Computed values

crystal	symmetry	case	method	remark	result
GaCu2Sc3	#216	-	DFT-r2SCAN	-	average volume per atom 17.6 A^3/atom
NiSr4O6	#167	-	DFT-r2SCAN	-	modulus of rigidity (G) 59 GPa; modulus of elasticity 149 GPa
Sn2NiSb	#122	-	r²SCAN+rVV10	-	net spin moment 0.00 Bohr magnetons per atom
ZrNi2Si	#194	-	DFT-r2SCAN	-	ρ 7.16 g/cc; atomisation energy per atom 5.68 eV per atom; density of states at the Fermi level 0.632 per eV per atom
TiNiN2	#122	-	DFT-r2SCAN	-	maximum on-site magnetic moment 1.42 Bohr magnetons; μ_0M_s 0.52 T; absolute DOS spin polarization at EF 100 %; FM stabilisation energy against the most favourable competing order 29 meV per magnetic atom
Ru4Cr4La7SrO24	#1	neutral O-site vacancy (V_O), O-rich	DFT-r2SCAN	-	energy of formation 4.40 eV
CaBi2MgCdI2Br10	C2	gap: G0W0, wavelength: 589, thickness: 500	an independent-particle absorption spectrum with spin-orbit coupling (r²SCAN, with G0W0's shift)	-	calculated SOC-included offset of the absorption edge above Eg 0.14 eV; n(589 nm) with SOC 2.17; birefringence at 589 nm with SOC 0.155
Pd9Ni3Ti4	#194	neutral Ni-site vacancy (V_Ni)	DFT-r2SCAN	-	change in net magnetic moment per vacancy 0.00 Bohr magnetons
GaZnLa3S7(10-10) slab	#173	against: water	band alignment in G0W0 (on r²SCAN's bands)	-	G₀W₀ ionisation potential (IP) 6.42 eV; electron affinity χ at the G_0W_0 level 2.82 eV; CBM energy above the H⁺/H₂ redox level at pH 7 (G₀W₀) 1.20 eV; OER overpotential χ(O₂) supplied by the G₀W₀ valence band edge at pH 7 1.16 eV; limiting driving force for water splitting at pH 7 on the most stable surface (G0W0) 1.16 eV
SnTiO4	#60	-	DFT-r2SCAN	-	ΔHf -2.56 eV per atom
Ir2SrP2	#154	-	DFT-HSE06	-	calculated energy band gap 0.62 eV
AgCuNb	#67	-	DFT-r2SCAN	-	net spin moment 0.00 Bohr magnetons per atom
BaC2	P42/mnm	-	DFT-r2SCAN	-	net spin moment 0.00 Bohr magnetons per atom
VSbO5(110) slab	#15	-	r²SCAN+rVV10	-	E_vac − E_VBM 9.17 eV
Ba2Gd5Sb3Te4	I4/mmm	(001) surface	DFT-r2SCAN	-	surface formation energy 0.27 J/m²
H6SiC2P2O6	P63	-	DFT-HSE06	-	calculated direct gap Eg^dir 6.92 eV
OsV2B2	#65	no spin	DFT-r2SCAN	-	ρ 10.43 g/cc; atomisation energy per atom 6.58 eV per atom; density of states at the Fermi level 0.485 per eV per atom
RhAcSi3	#65	-	DFT-r2SCAN	-	incompressibility 107 GPa
Mo2BeN4	#194	-	DFT-r2SCAN	the magnetic order is undecided	net spin moment 0.07 Bohr magnetons per atom
MnNiO3	#12	-	DFT-HSE06	-	ΔHf -1.56 eV per atom
Sr2Si3O8	#2	-	DFT-HSE06	-	ΔHf -3.05 eV per atom
ordered LaCuTe1.5Se0.5	#2	-	DFT-r2SCAN	-	incompressibility 50 GPa
Ca3Y2Si3O12	Ia-3d	-	DFT-r2SCAN	-	average volume per atom 12.3 A^3/atom
CrTaO4	I41md	-	PBE0	-	maximum on-site magnetic moment 2.46 Bohr magnetons; μ_0M_s 0.00 T; FM stabilisation energy against the most favourable competing order -1 meV per magnetic atom
ordered K1.5Na0.5Zn6O7	#6	-	r²SCAN+rVV10	-	incompressibility 82 GPa
CdAg3Na8	#89	-	r²SCAN+rVV10	-	average surface energy γ_avg of the Wulff particle 0.43 J/m²; area fraction of the dominant facet family in the Wulff shape 33 %; flatness of the Wulff polyhedron 1; elongation of the Wulff polyhedron 1.04; equilibrium crystal shape (ECS) sphericity Ψ 0.97; ΔEf (5 nm particle) 0.098 eV per atom
Mg2Bi2Ca5TeI6	#156	interstitial H (H_i)	the study of a defect (r²SCAN+rVV10, against HSE06's band edges)	-	mid-gap defect formation energy in the most favourable chemical-potential limit 1.45 eV
CoMn3Si4(01-12) slab	#146	-	DFT-r2SCAN	-	surface formation energy 1.78 J/m²
Sn14Ni16Zr15Sb2	#8	-	DFT-r2SCAN	-	average volume per atom 19.4 A^3/atom
IrGd5Sb4	#87	-	r²SCAN+rVV10	the magnetic order is undecided	maximum on-site magnetic moment 7.04 Bohr magnetons; μ_0M_s 0.28 T; FM stabilisation energy against the most favourable competing order -5 meV per magnetic atom
Ni4CuLaSr6Te4O24(001) slab	#2	on: cation	r²SCAN+U	-	E_ads(CO) on a metal or metalloid ion -1.49 eV
AlTi4O2(10-10) slab	#194	-	DFT-r2SCAN	-	surface formation energy 1.82 J/m²